K8LaMn (C2/m, no. 12); r2SCAN; enthalpy of formation: 0.05 eV atom⁻¹
Rb2Pb3O7 (C2/m, no. 12); r2SCAN+rVV10; enthalpy of formation: -1.25 eV atom⁻¹
cesium hexafluorogermanate (P-3m1, no. 164); HSE06; enthalpy of formation: -2.88 eV atom⁻¹
P8Cl (C2/m, no. 12); r2SCAN+rVV10; enthalpy of formation: -0.11 eV atom⁻¹
Y4OsBrCl3 (P-1, no. 2); HSEsol; enthalpy of formation: -1.65 eV atom⁻¹
sodium orthogermanate (P1, no. 1), no spin; r2SCAN; enthalpy of formation: -1.79 eV atom⁻¹
tetragonal barium cyanamide; r2SCAN+rVV10; enthalpy of formation: -0.99 eV atom⁻¹ [experiment: BaCN2 (phase not stated): formation enthalpy = -63.8 kcal/mol, or -0.692 eV/atom (298 K)]
Ca2Y2BeN4 (P4/nmm, no. 129); r2SCAN; enthalpy of formation: -1.49 eV atom⁻¹
Na5Ru3O10 (C2/m, no. 12); r2SCAN; enthalpy of formation: -1.44 eV atom⁻¹
Li7N2F (Cm); PBEsol; enthalpy of formation: -0.82 eV atom⁻¹
La2CdSnO6 (R3, no. 146); r2SCAN; enthalpy of formation: -2.67 eV atom⁻¹
PbMgSiO4 (P1, no. 1); PBE; enthalpy of formation: -2.28 eV atom⁻¹
fergusonite-type europium orthoniobate; HSE06; enthalpy of formation: -3.00 eV atom⁻¹
MnFeSe2 (P42/nmc); r2SCAN+rVV10; enthalpy of formation: -0.56 eV atom⁻¹
BaZn(SeO3)2 (P-1); PBE; enthalpy of formation: -1.47 eV atom⁻¹
Pd3S4Cl2 (C2/m, no. 12); r2SCAN+rVV10; enthalpy of formation: -0.46 eV atom⁻¹
CuFeF5 (C2/c); PBE; enthalpy of formation: -1.87 eV atom⁻¹
Ba2Ca2Bi2O (I4/mmm, no. 139); r2SCAN+rVV10; enthalpy of formation: -1.81 eV atom⁻¹
GdWO4Cl (C2/m, no. 12); r2SCAN; enthalpy of formation: -2.81 eV atom⁻¹
Ca2Pd2Zn (Immm, no. 71); r2SCAN; enthalpy of formation: -0.70 eV atom⁻¹
LaCeNi4As4 (P4/mmm, no. 123); r2SCAN; enthalpy of formation: -0.88 eV atom⁻¹
RaMgAcTaO6 (P42/mmc, no. 131); r2SCAN; enthalpy of formation: -3.34 eV atom⁻¹
Mo2Ni4As3 (Amm2), no spin; PBE; enthalpy of formation: -0.20 eV atom⁻¹
potassium dithiomolybdate (C2/m, no. 12); PBE; enthalpy of formation: -1.55 eV atom⁻¹